Computed values

With HSE06, we obtain for RhAuF5 [C2/c] a sizes of the largest moments within atomic spheres (Au) of 0.60 μB.